Relaxed structures from a DFT study of these cases:
- a 2-atom Re cluster on bare AlN(10-10)
- a single Re adatom on bare AlN(10-10)
- a 3-atom Re cluster on bare AlN(10-10)
- a 4-atom Re cluster on bare AlN(10-10)
- a 5-atom Re cluster on bare AlN(10-10)
- a 6-atom Re cluster on bare AlN(10-10)

They can include metastable forms and reference structures, such as a clean host or a free molecule. Learned potentials proposed many of the starting structures, and made any amorphous part.

A slab (Al48N48Re, net moment 3 μB), relaxed in r2SCAN+rVV10 with the first 48 atoms held:
97
Lattice="10.556 0 0 -4.6852 8.7729 0 0 0 27.4" pbc="T T F"
N 8.3 0.931 2
N 0.482 2.393 2
N 3.22 3.856 2
N 5.958 5.318 2
N -1.861 6.78 2
N 0.877 8.242 2
Al 1.306 0.851 2.201
Al 4.044 2.313 2.201
Al 6.782 3.775 2.201
Al -1.037 5.237 2.201
Al 1.701 6.699 2.201
Al 4.439 8.161 2.201
Al 6.656 0.716 2.763
N 3.024 0.928 2.84
Al -1.162 2.178 2.763
N 5.762 2.39 2.84
Al 1.576 3.64 2.763
N -2.057 3.853 2.84
Al 4.313 5.102 2.763
N 0.681 5.315 2.84
Al -3.505 6.564 2.763
N 3.419 6.777 2.84
Al -0.767 8.026 2.763
N -4.399 8.239 2.84
N 6.92 0.221 4.64
N -0.898 1.683 4.64
N 1.84 3.146 4.64
N 4.577 4.608 4.64
N -3.241 6.07 4.64
N -0.503 7.532 4.64
Al -0.01 0.019 4.68
Al 2.728 1.482 4.68
Al 5.466 2.944 4.68
Al -2.352 4.406 4.68
Al 0.386 5.868 4.68
Al 3.124 7.33 4.68
Al 5.277 0.003 5.512
N 1.644 0.218 5.535
Al 8.015 1.465 5.512
N 4.381 1.681 5.535
Al 0.197 2.927 5.512
N 7.119 3.143 5.535
Al 2.935 4.389 5.512
N -0.699 4.605 5.535
Al 5.672 5.852 5.512
N 2.039 6.067 5.535
Al -2.146 7.314 5.512
N 4.776 7.529 5.535
Al 1.372 0.746 7.342
N 8.283 0.947 7.307
N 0.477 2.416 7.308
Al 6.833 3.657 7.327
N 3.198 3.869 7.346
Al -0.963 5.129 7.327
N 5.938 5.33 7.32
N -1.862 6.802 7.322
Al 4.492 8.048 7.342
N 0.873 8.269 7.336
Al 4.112 2.199 7.365
Al 1.756 6.578 7.356
Al -3.532 6.613 8.142
Al 6.661 0.753 8.212
N 3.013 0.961 8.236
Al -1.173 2.197 8.167
Al 1.535 3.653 8.228
N -2.07 3.875 8.163
Al 4.288 5.13 8.19
N 0.655 5.33 8.241
N 3.402 6.796 8.225
Al -0.78 8.068 8.189
N -4.407 8.257 8.183
N 5.771 2.428 8.26
N -0.868 1.633 9.904
Al -2.333 4.43 9.924
N 6.933 0.207 10.045
N 7.303 6.063 9.975
N -0.484 7.502 10.033
Al -4.664 8.769 10.045
Al 2.739 1.463 10.126
Al 5.512 2.902 10.129
N 1.797 3.118 10.086
N 4.602 4.575 10.052
Al 0.389 5.811 10.114
Al 3.115 7.29 10.096
Al 5.592 6.005 10.643
Al -2.21 7.425 10.645
Al 5.222 0.116 10.684
Al 2.862 4.482 10.686
N 4.769 7.546 10.835
N 1.654 0.188 10.85
Al 8.116 1.394 10.867
N 4.406 1.67 10.883
Al 0.071 2.923 10.879
N 7.24 3.153 10.883
N -0.779 4.583 10.87
N 2.037 6.03 10.872
Re 8.517 3.264 12.42

A slab (Al48N48Re, net moment 1 μB), relaxed in r2SCAN+rVV10 with the first 48 atoms held:
97
Lattice="10.556 0 0 -4.6852 8.7729 0 0 0 27.4" pbc="T T F"
N 8.3 0.931 2
N 0.482 2.393 2
N 3.22 3.856 2
N 5.958 5.318 2
N -1.861 6.78 2
N 0.877 8.242 2
Al 1.306 0.851 2.201
Al 4.044 2.313 2.201
Al 6.782 3.775 2.201
Al -1.037 5.237 2.201
Al 1.701 6.699 2.201
Al 4.439 8.161 2.201
Al 6.656 0.716 2.763
N 3.024 0.928 2.84
Al -1.162 2.178 2.763
N 5.762 2.39 2.84
Al 1.576 3.64 2.763
N -2.057 3.853 2.84
Al 4.313 5.102 2.763
N 0.681 5.315 2.84
Al -3.505 6.564 2.763
N 3.419 6.777 2.84
Al -0.767 8.026 2.763
N -4.399 8.239 2.84
N 6.92 0.221 4.64
N -0.898 1.683 4.64
N 1.84 3.146 4.64
N 4.577 4.608 4.64
N -3.241 6.07 4.64
N -0.503 7.532 4.64
Al -0.01 0.019 4.68
Al 2.728 1.482 4.68
Al 5.466 2.944 4.68
Al -2.352 4.406 4.68
Al 0.386 5.868 4.68
Al 3.124 7.33 4.68
Al 5.277 0.003 5.512
N 1.644 0.218 5.535
Al 8.015 1.465 5.512
N 4.381 1.681 5.535
Al 0.197 2.927 5.512
N 7.119 3.143 5.535
Al 2.935 4.389 5.512
N -0.699 4.605 5.535
Al 5.672 5.852 5.512
N 2.039 6.067 5.535
Al -2.146 7.314 5.512
N 4.776 7.529 5.535
N 8.298 0.956 7.305
Al 4.09 2.192 7.322
N 0.459 2.41 7.344
Al 6.856 3.669 7.322
N 3.2 3.867 7.321
N 5.958 5.34 7.321
Al 1.75 6.586 7.341
N -1.862 6.809 7.344
Al 4.506 8.057 7.342
N 0.858 8.257 7.305
Al 1.376 0.738 7.364
Al -0.982 5.117 7.364
Al 4.283 5.159 8.136
Al 6.651 0.725 8.163
Al 9.354 2.188 8.231
N 5.753 2.407 8.152
Al 1.547 3.673 8.194
N 0.659 5.339 8.233
Al -3.517 6.606 8.194
N 3.409 6.796 8.176
Al -0.754 8.065 8.231
N -4.408 8.271 8.233
N 3.033 0.965 8.259
N 8.463 3.865 8.259
N 6.954 0.157 9.89
Al 5.45 2.974 9.879
N 1.855 3.111 10.044
N 4.574 4.613 9.961
N -3.221 6.037 10.044
Al 3.145 7.29 10.041
Al 0.01 0.002 10.118
Al 2.768 1.444 10.126
N 9.624 1.657 10.079
Al 8.212 4.352 10.126
Al 0.39 5.842 10.118
N -0.462 7.545 10.079
Al 0.124 3.023 10.69
Al 2.87 4.513 10.659
Al 5.605 5.974 10.658
Al -2.185 7.427 10.69
N 2.052 6.054 10.84
N 4.78 7.511 10.84
Al 5.397 0.029 10.902
N 1.672 0.203 10.88
Al 7.927 1.38 10.901
N 4.465 1.733 10.9
N 7.029 3.103 10.901
N -0.702 4.572 10.88
Re 5.938 2.061 12.256

A slab (Al48N48Re, net moment 3 μB), relaxed in PBEsol with the first 48 atoms held:
97
Lattice="10.556 0 0 -4.6852 8.7729 0 0 0 27.4" pbc="T T F"
N 8.3 0.931 2
N 0.482 2.393 2
N 3.22 3.856 2
N 5.958 5.318 2
N -1.861 6.78 2
N 0.877 8.242 2
Al 1.306 0.851 2.201
Al 4.044 2.313 2.201
Al 6.782 3.775 2.201
Al -1.037 5.237 2.201
Al 1.701 6.699 2.201
Al 4.439 8.161 2.201
Al 6.656 0.716 2.763
N 3.024 0.928 2.84
Al -1.162 2.178 2.763
N 5.762 2.39 2.84
Al 1.576 3.64 2.763
N -2.057 3.853 2.84
Al 4.313 5.102 2.763
N 0.681 5.315 2.84
Al -3.505 6.564 2.763
N 3.419 6.777 2.84
Al -0.767 8.026 2.763
N -4.399 8.239 2.84
N 6.92 0.221 4.64
N -0.898 1.683 4.64
N 1.84 3.146 4.64
N 4.577 4.608 4.64
N -3.241 6.07 4.64
N -0.503 7.532 4.64
Al -0.01 0.019 4.68
Al 2.728 1.482 4.68
Al 5.466 2.944 4.68
Al -2.352 4.406 4.68
Al 0.386 5.868 4.68
Al 3.124 7.33 4.68
Al 5.277 0.003 5.512
N 1.644 0.218 5.535
Al 8.015 1.465 5.512
N 4.381 1.681 5.535
Al 0.197 2.927 5.512
N 7.119 3.143 5.535
Al 2.935 4.389 5.512
N -0.699 4.605 5.535
Al 5.672 5.852 5.512
N 2.039 6.067 5.535
Al -2.146 7.314 5.512
N 4.776 7.529 5.535
Al 1.373 0.747 7.347
N 8.279 0.947 7.309
N 0.475 2.418 7.312
Al 6.833 3.656 7.332
Al -0.961 5.13 7.331
N 5.937 5.33 7.324
N -1.86 6.804 7.327
Al 4.49 8.047 7.347
N 0.874 8.272 7.343
Al 4.115 2.198 7.371
N 3.196 3.87 7.351
Al 1.756 6.577 7.364
Al -3.532 6.614 8.149
Al 6.664 0.753 8.233
Al 9.38 2.191 8.177
Al 1.534 3.65 8.242
N -2.068 3.876 8.175
Al 4.289 5.128 8.203
N 3.4 6.798 8.24
Al -0.778 8.069 8.205
N -4.408 8.258 8.191
N 3.011 0.964 8.25
N 5.771 2.431 8.276
N 0.652 5.331 8.261
N 9.683 1.623 9.908
Al -2.335 4.44 9.932
N 7.298 6.071 9.985
N 6.935 0.212 10.067
Al 2.739 1.463 10.141
Al 5.519 2.896 10.144
N 1.789 3.118 10.102
N 4.607 4.574 10.067
Al 0.392 5.811 10.136
Al 3.11 7.289 10.111
N -0.481 7.504 10.052
Al -4.659 8.766 10.051
Al 5.222 0.124 10.707
Al 2.864 4.48 10.702
Al 5.586 6.014 10.662
Al -2.21 7.429 10.665
N 1.649 0.196 10.886
Al 8.146 1.352 10.949
N 4.399 1.681 10.917
Al 0.059 2.909 10.889
N 7.241 3.164 10.918
N -0.789 4.597 10.926
N 2.036 6.032 10.909
N 4.761 7.563 10.87
Re 8.548 3.321 12.371

A slab (Al48N48Re, net moment 3 μB), relaxed in rev-vdW-DF2 with the first 48 atoms held:
97
Lattice="10.556 0 0 -4.6852 8.7729 0 0 0 27.4" pbc="T T F"
N 8.3 0.931 2
N 0.482 2.393 2
N 3.22 3.856 2
N 5.958 5.318 2
N -1.861 6.78 2
N 0.877 8.242 2
Al 1.306 0.851 2.201
Al 4.044 2.313 2.201
Al 6.782 3.775 2.201
Al -1.037 5.237 2.201
Al 1.701 6.699 2.201
Al 4.439 8.161 2.201
Al 6.656 0.716 2.763
N 3.024 0.928 2.84
Al -1.162 2.178 2.763
N 5.762 2.39 2.84
Al 1.576 3.64 2.763
N -2.057 3.853 2.84
Al 4.313 5.102 2.763
N 0.681 5.315 2.84
Al -3.505 6.564 2.763
N 3.419 6.777 2.84
Al -0.767 8.026 2.763
N -4.399 8.239 2.84
N 6.92 0.221 4.64
N -0.898 1.683 4.64
N 1.84 3.146 4.64
N 4.577 4.608 4.64
N -3.241 6.07 4.64
N -0.503 7.532 4.64
Al -0.01 0.019 4.68
Al 2.728 1.482 4.68
Al 5.466 2.944 4.68
Al -2.352 4.406 4.68
Al 0.386 5.868 4.68
Al 3.124 7.33 4.68
Al 5.277 0.003 5.512
N 1.644 0.218 5.535
Al 8.015 1.465 5.512
N 4.381 1.681 5.535
Al 0.197 2.927 5.512
N 7.119 3.143 5.535
Al 2.935 4.389 5.512
N -0.699 4.605 5.535
Al 5.672 5.852 5.512
N 2.039 6.067 5.535
Al -2.146 7.314 5.512
N 4.776 7.529 5.535
N 8.28 0.947 7.316
N 0.475 2.419 7.319
Al 6.834 3.655 7.339
Al -0.961 5.128 7.339
N 5.938 5.33 7.33
N -1.861 6.803 7.333
N 0.872 8.272 7.346
Al 1.373 0.746 7.354
Al 4.113 2.198 7.378
N 3.196 3.87 7.358
Al 1.757 6.577 7.367
Al 4.492 8.046 7.353
Al 6.662 0.751 8.24
Al 9.382 2.191 8.192
N -2.07 3.875 8.19
Al 4.29 5.127 8.216
Al -3.531 6.611 8.165
Al -0.78 8.069 8.216
N -4.407 8.258 8.206
N 3.011 0.965 8.265
N 5.77 2.43 8.288
Al 1.535 3.651 8.256
N 0.655 5.333 8.269
N 3.401 6.797 8.251
N 9.685 1.629 9.934
Al -2.329 4.432 9.956
N 7.3 6.064 10.005
N 6.934 0.208 10.078
N 1.788 3.116 10.124
N 4.604 4.574 10.087
Al 0.393 5.815 10.149
Al 3.114 7.288 10.127
N -0.481 7.506 10.065
Al -4.659 8.767 10.072
Al 2.737 1.462 10.164
Al 5.515 2.897 10.162
Al 5.225 0.116 10.741
Al 2.864 4.474 10.742
Al 5.591 6.005 10.7
Al -2.205 7.417 10.702
N 1.652 0.187 10.904
N 4.403 1.677 10.937
Al 0.053 2.922 10.926
N 7.243 3.156 10.94
N -0.781 4.6 10.925
N 2.038 6.032 10.925
N 4.764 7.557 10.886
Al 8.136 1.355 10.953
Re 8.507 3.277 12.451

A slab (Al48N48Re2), relaxed in r2SCAN+rVV10 with the first 48 atoms held:
98
Lattice="10.556 0 0 -4.6852 8.7729 0 0 0 27.4" pbc="T T F"
N 8.3 0.931 2
N 0.482 2.393 2
N 3.22 3.856 2
N 5.958 5.318 2
N -1.861 6.78 2
N 0.877 8.242 2
Al 1.306 0.851 2.201
Al 4.044 2.313 2.201
Al 6.782 3.775 2.201
Al -1.037 5.237 2.201
Al 1.701 6.699 2.201
Al 4.439 8.161 2.201
Al 6.656 0.716 2.763
N 3.024 0.928 2.84
Al -1.162 2.178 2.763
N 5.762 2.39 2.84
Al 1.576 3.64 2.763
N -2.057 3.853 2.84
Al 4.313 5.102 2.763
N 0.681 5.315 2.84
Al -3.505 6.564 2.763
N 3.419 6.777 2.84
Al -0.767 8.026 2.763
N -4.399 8.239 2.84
N 6.92 0.221 4.64
N -0.898 1.683 4.64
N 1.84 3.146 4.64
N 4.577 4.608 4.64
N -3.241 6.07 4.64
N -0.503 7.532 4.64
Al -0.01 0.019 4.68
Al 2.728 1.482 4.68
Al 5.466 2.944 4.68
Al -2.352 4.406 4.68
Al 0.386 5.868 4.68
Al 3.124 7.33 4.68
Al 5.277 0.003 5.512
N 1.644 0.218 5.535
Al 8.015 1.465 5.512
N 4.381 1.681 5.535
Al 0.197 2.927 5.512
N 7.119 3.143 5.535
Al 2.935 4.389 5.512
N -0.699 4.605 5.535
Al 5.672 5.852 5.512
N 2.039 6.067 5.535
Al -2.146 7.314 5.512
N 4.776 7.529 5.535
Al 1.372 0.736 7.349
N 8.298 0.955 7.322
Al 4.1 2.208 7.334
N 0.485 2.421 7.332
Al 6.837 3.67 7.334
N 3.212 3.877 7.31
Al -0.979 5.119 7.349
N 5.944 5.336 7.31
Al 1.758 6.579 7.345
N -1.886 6.793 7.332
Al 4.507 8.047 7.345
N 0.859 8.257 7.322
Al 6.652 0.723 8.166
N 3.031 0.955 8.236
Al -1.164 2.204 8.182
N 5.76 2.393 8.218
Al 1.581 3.692 8.211
N 8.473 3.861 8.236
Al 4.28 5.164 8.181
N 0.658 5.341 8.222
Al 7.005 6.589 8.211
N 3.394 6.824 8.198
Al -0.788 8.043 8.182
N -4.409 8.272 8.222
N 4.576 4.61 9.923
N 6.936 0.192 10.008
N -0.877 1.66 10.03
Al 5.453 2.967 9.989
N 1.868 3.133 10.031
N 7.309 6.039 10.031
N -0.495 7.5 10.03
Al 2.696 1.448 10.067
Al -2.307 4.415 10.067
Al 0.434 5.814 10.108
Al 3.168 7.246 10.09
Al 5.879 8.721 10.108
Al 5.256 0.042 10.681
Al 7.993 1.505 10.68
Al 0.162 3.042 10.67
Al -2.221 7.406 10.67
N 1.664 0.195 10.873
N 4.408 1.637 10.919
N 7.14 3.097 10.919
Al 2.958 4.465 10.925
N -0.692 4.575 10.874
Al 5.596 5.874 10.925
N 2.059 6.038 10.858
N 4.789 7.496 10.859
Re 4.285 2.841 12.601
Re 6.208 3.868 12.601

A slab (Al48N48Re2, net moment 2 μB), relaxed in r2SCAN+rVV10 with the first 48 atoms held:
98
Lattice="10.556 0 0 -4.6852 8.7729 0 0 0 27.4" pbc="T T F"
N 8.3 0.931 2
N 0.482 2.393 2
N 3.22 3.856 2
N 5.958 5.318 2
N -1.861 6.78 2
N 0.877 8.242 2
Al 1.306 0.851 2.201
Al 4.044 2.313 2.201
Al 6.782 3.775 2.201
Al -1.037 5.237 2.201
Al 1.701 6.699 2.201
Al 4.439 8.161 2.201
Al 6.656 0.716 2.763
N 3.024 0.928 2.84
Al -1.162 2.178 2.763
N 5.762 2.39 2.84
Al 1.576 3.64 2.763
N -2.057 3.853 2.84
Al 4.313 5.102 2.763
N 0.681 5.315 2.84
Al -3.505 6.564 2.763
N 3.419 6.777 2.84
Al -0.767 8.026 2.763
N -4.399 8.239 2.84
N 6.92 0.221 4.64
N -0.898 1.683 4.64
N 1.84 3.146 4.64
N 4.577 4.608 4.64
N -3.241 6.07 4.64
N -0.503 7.532 4.64
Al -0.01 0.019 4.68
Al 2.728 1.482 4.68
Al 5.466 2.944 4.68
Al -2.352 4.406 4.68
Al 0.386 5.868 4.68
Al 3.124 7.33 4.68
Al 5.277 0.003 5.512
N 1.644 0.218 5.535
Al 8.015 1.465 5.512
N 4.381 1.681 5.535
Al 0.197 2.927 5.512
N 7.119 3.143 5.535
Al 2.935 4.389 5.512
N -0.699 4.605 5.535
Al 5.672 5.852 5.512
N 2.039 6.067 5.535
Al -2.146 7.314 5.512
N 4.776 7.529 5.535
Al 1.364 0.732 7.349
N 8.288 0.949 7.307
Al 4.1 2.193 7.344
N 0.457 2.406 7.331
Al 6.85 3.662 7.344
N 3.202 3.871 7.322
N 5.954 5.342 7.322
Al 1.759 6.595 7.336
N -1.856 6.807 7.332
Al 4.492 8.053 7.338
N 0.87 8.262 7.306
Al -0.97 5.123 7.351
Al 6.622 0.779 8.174
N 3.003 0.952 8.22
Al 9.347 2.201 8.21
N 5.736 2.439 8.194
Al 1.555 3.655 8.181
N -2.065 3.885 8.222
Al 4.307 5.111 8.169
N 0.692 5.34 8.241
Al -3.505 6.59 8.18
N 3.414 6.779 8.231
Al -0.758 8.078 8.211
N 6.131 8.246 8.236
N 6.911 0.232 9.91
N 9.653 1.65 10.029
N 1.845 3.111 10.023
N 4.599 4.574 10.007
N -3.216 6.043 10.027
Al 3.093 7.36 10.007
N -0.468 7.519 10.031
Al 0.039 0.028 10.065
Al 2.779 1.424 10.104
Al 5.517 2.855 10.086
Al 8.222 4.33 10.109
Al 0.354 5.832 10.072
Al 0.122 3.017 10.668
Al 2.932 4.393 10.699
Al 5.656 5.885 10.678
Al -2.177 7.425 10.664
Al 5.307 0.084 10.946
N 1.654 0.184 10.871
Al 7.94 1.476 10.925
N 4.397 1.661 10.863
N 7.135 3.103 10.863
N -0.679 4.579 10.875
N 4.801 7.479 10.922
N 2.078 5.996 10.957
Re 1.911 7.214 12.549
Re 3.856 8.214 12.567

A slab (Al48N48Re2, net moment 2 μB), relaxed in r2SCAN+rVV10 with the first 48 atoms held:
98
Lattice="10.556 0 0 -4.6852 8.7729 0 0 0 27.4" pbc="T T F"
N 8.3 0.931 2
N 0.482 2.393 2
N 3.22 3.856 2
N 5.958 5.318 2
N -1.861 6.78 2
N 0.877 8.242 2
Al 1.306 0.851 2.201
Al 4.044 2.313 2.201
Al 6.782 3.775 2.201
Al -1.037 5.237 2.201
Al 1.701 6.699 2.201
Al 4.439 8.161 2.201
Al 6.656 0.716 2.763
N 3.024 0.928 2.84
Al -1.162 2.178 2.763
N 5.762 2.39 2.84
Al 1.576 3.64 2.763
N -2.057 3.853 2.84
Al 4.313 5.102 2.763
N 0.681 5.315 2.84
Al -3.505 6.564 2.763
N 3.419 6.777 2.84
Al -0.767 8.026 2.763
N -4.399 8.239 2.84
N 6.92 0.221 4.64
N -0.898 1.683 4.64
N 1.84 3.146 4.64
N 4.577 4.608 4.64
N -3.241 6.07 4.64
N -0.503 7.532 4.64
Al -0.01 0.019 4.68
Al 2.728 1.482 4.68
Al 5.466 2.944 4.68
Al -2.352 4.406 4.68
Al 0.386 5.868 4.68
Al 3.124 7.33 4.68
Al 5.277 0.003 5.512
N 1.644 0.218 5.535
Al 8.015 1.465 5.512
N 4.381 1.681 5.535
Al 0.197 2.927 5.512
N 7.119 3.143 5.535
Al 2.935 4.389 5.512
N -0.699 4.605 5.535
Al 5.672 5.852 5.512
N 2.039 6.067 5.535
Al -2.146 7.314 5.512
N 4.776 7.529 5.535
Al 1.373 0.744 7.342
N 8.281 0.945 7.305
N 0.481 2.417 7.305
Al 6.83 3.655 7.326
N 3.199 3.872 7.343
Al -0.964 5.13 7.326
N 5.938 5.33 7.322
N -1.86 6.802 7.322
Al 4.491 8.047 7.342
N 0.875 8.269 7.343
Al 4.113 2.199 7.362
Al 1.757 6.578 7.362
Al -3.531 6.613 8.142
Al 6.663 0.756 8.222
N 3.014 0.959 8.233
Al -1.171 2.195 8.154
Al 1.538 3.656 8.222
N -2.068 3.874 8.162
Al 4.286 5.134 8.192
N 3.399 6.802 8.233
Al -0.779 8.067 8.192
N -4.408 8.255 8.181
N 5.767 2.425 8.253
N 0.649 5.329 8.253
N -0.868 1.626 9.883
Al -2.358 4.417 9.919
N 4.595 4.577 10.044
N -3.241 6.069 9.974
N -0.487 7.5 10.044
Al -4.676 8.758 10.042
N 6.953 0.233 10.075
Al 2.748 1.465 10.115
Al 5.514 2.909 10.128
N 1.811 3.124 10.075
Al 0.388 5.808 10.128
Al 3.126 7.304 10.115
Al 5.605 5.984 10.649
Al -2.218 7.443 10.649
Al 5.23 0.119 10.688
Al 2.865 4.493 10.688
N 1.642 0.208 10.845
N 4.786 7.525 10.845
Al 8.105 1.504 10.854
N 4.406 1.668 10.876
Al 0.114 2.874 10.854
N 7.204 3.185 10.897
N -0.781 4.558 10.897
N 2.035 6.039 10.876
Re -1.806 3.381 12.415
Re -1.383 2.588 14.383

A slab (Al48N48Re2, net moment 2 μB), relaxed in PBEsol with the first 48 atoms held:
98
Lattice="10.556 0 0 -4.6852 8.7729 0 0 0 27.4" pbc="T T F"
N 8.3 0.931 2
N 0.482 2.393 2
N 3.22 3.856 2
N 5.958 5.318 2
N -1.861 6.78 2
N 0.877 8.242 2
Al 1.306 0.851 2.201
Al 4.044 2.313 2.201
Al 6.782 3.775 2.201
Al -1.037 5.237 2.201
Al 1.701 6.699 2.201
Al 4.439 8.161 2.201
Al 6.656 0.716 2.763
N 3.024 0.928 2.84
Al -1.162 2.178 2.763
N 5.762 2.39 2.84
Al 1.576 3.64 2.763
N -2.057 3.853 2.84
Al 4.313 5.102 2.763
N 0.681 5.315 2.84
Al -3.505 6.564 2.763
N 3.419 6.777 2.84
Al -0.767 8.026 2.763
N -4.399 8.239 2.84
N 6.92 0.221 4.64
N -0.898 1.683 4.64
N 1.84 3.146 4.64
N 4.577 4.608 4.64
N -3.241 6.07 4.64
N -0.503 7.532 4.64
Al -0.01 0.019 4.68
Al 2.728 1.482 4.68
Al 5.466 2.944 4.68
Al -2.352 4.406 4.68
Al 0.386 5.868 4.68
Al 3.124 7.33 4.68
Al 5.277 0.003 5.512
N 1.644 0.218 5.535
Al 8.015 1.465 5.512
N 4.381 1.681 5.535
Al 0.197 2.927 5.512
N 7.119 3.143 5.535
Al 2.935 4.389 5.512
N -0.699 4.605 5.535
Al 5.672 5.852 5.512
N 2.039 6.067 5.535
Al -2.146 7.314 5.512
N 4.776 7.529 5.535
N 8.287 0.949 7.311
Al 4.098 2.193 7.349
N 0.455 2.406 7.337
Al 6.851 3.663 7.349
N 3.2 3.872 7.325
N 5.954 5.344 7.325
Al 1.761 6.594 7.342
N -1.856 6.809 7.337
Al 4.492 8.053 7.342
N 0.87 8.262 7.31
Al 1.362 0.73 7.357
Al -0.967 5.123 7.358
Al 6.621 0.78 8.181
N 3.001 0.953 8.235
Al 9.346 2.197 8.225
N 5.735 2.441 8.202
Al 1.556 3.654 8.194
N -2.064 3.886 8.236
Al 4.309 5.109 8.18
Al -3.505 6.588 8.194
N 3.416 6.782 8.243
Al -0.756 8.077 8.224
N 0.692 5.343 8.256
N 6.127 8.246 8.255
N 6.908 0.243 9.923
N 9.644 1.646 10.05
N 1.845 3.107 10.037
N 4.603 4.562 10.009
N -3.212 6.043 10.038
Al 3.101 7.37 10.017
N -0.463 7.523 10.048
Al 0.034 0.021 10.091
Al 2.777 1.419 10.12
Al 5.519 2.847 10.095
Al 8.228 4.33 10.122
Al 0.361 5.833 10.091
Al 0.12 3.017 10.682
Al 2.943 4.384 10.726
Al 5.67 5.85 10.719
Al -2.176 7.426 10.68
N 1.648 0.188 10.91
N 4.392 1.666 10.899
N 7.127 3.122 10.899
N -0.677 4.586 10.912
Al 5.309 0.083 10.97
Al 7.931 1.481 10.966
N 2.091 5.999 10.976
N 4.802 7.452 10.976
Re 1.958 7.219 12.55
Re 3.858 8.232 12.556

A slab (Al48N48Re2, net moment 2 μB), relaxed in rev-vdW-DF2 with the first 48 atoms held:
98
Lattice="10.556 0 0 -4.6852 8.7729 0 0 0 27.4" pbc="T T F"
N 8.3 0.931 2
N 0.482 2.393 2
N 3.22 3.856 2
N 5.958 5.318 2
N -1.861 6.78 2
N 0.877 8.242 2
Al 1.306 0.851 2.201
Al 4.044 2.313 2.201
Al 6.782 3.775 2.201
Al -1.037 5.237 2.201
Al 1.701 6.699 2.201
Al 4.439 8.161 2.201
Al 6.656 0.716 2.763
N 3.024 0.928 2.84
Al -1.162 2.178 2.763
N 5.762 2.39 2.84
Al 1.576 3.64 2.763
N -2.057 3.853 2.84
Al 4.313 5.102 2.763
N 0.681 5.315 2.84
Al -3.505 6.564 2.763
N 3.419 6.777 2.84
Al -0.767 8.026 2.763
N -4.399 8.239 2.84
N 6.92 0.221 4.64
N -0.898 1.683 4.64
N 1.84 3.146 4.64
N 4.577 4.608 4.64
N -3.241 6.07 4.64
N -0.503 7.532 4.64
Al -0.01 0.019 4.68
Al 2.728 1.482 4.68
Al 5.466 2.944 4.68
Al -2.352 4.406 4.68
Al 0.386 5.868 4.68
Al 3.124 7.33 4.68
Al 5.277 0.003 5.512
N 1.644 0.218 5.535
Al 8.015 1.465 5.512
N 4.381 1.681 5.535
Al 0.197 2.927 5.512
N 7.119 3.143 5.535
Al 2.935 4.389 5.512
N -0.699 4.605 5.535
Al 5.672 5.852 5.512
N 2.039 6.067 5.535
Al -2.146 7.314 5.512
N 4.776 7.529 5.535
N 8.287 0.95 7.318
N 0.456 2.407 7.343
N 3.201 3.872 7.331
N 5.954 5.343 7.33
Al 1.76 6.593 7.347
N -1.857 6.809 7.343
Al 4.494 8.053 7.348
N 0.869 8.263 7.318
Al 1.364 0.731 7.363
Al 4.1 2.192 7.356
Al 6.851 3.661 7.356
Al -0.968 5.122 7.364
Al 6.623 0.776 8.199
N 3.001 0.954 8.249
Al 9.349 2.198 8.236
N 5.736 2.438 8.218
Al 1.558 3.655 8.207
N -2.065 3.886 8.249
Al 4.309 5.109 8.193
Al -3.507 6.587 8.206
N 3.416 6.782 8.249
Al -0.758 8.075 8.236
N 0.691 5.343 8.267
N 6.128 8.247 8.265
N 6.911 0.236 9.949
N 4.6 4.566 10.028
Al 3.105 7.362 10.029
Al 0.032 0.019 10.106
Al 2.776 1.423 10.14
N 9.646 1.647 10.066
Al 5.516 2.852 10.115
N 1.846 3.111 10.055
Al 8.227 4.332 10.142
Al 0.364 5.833 10.108
N -3.215 6.044 10.056
N -0.466 7.522 10.065
Al 0.124 3.013 10.72
Al -2.175 7.421 10.717
Al 2.943 4.383 10.765
Al 5.67 5.848 10.758
N 1.648 0.186 10.927
N 4.393 1.665 10.917
N 7.128 3.119 10.917
N -0.675 4.585 10.93
Al 5.305 0.079 10.995
Al 7.937 1.48 10.993
N 2.091 6.006 10.993
N 4.797 7.456 10.989
Re 1.956 7.217 12.605
Re 3.865 8.233 12.608
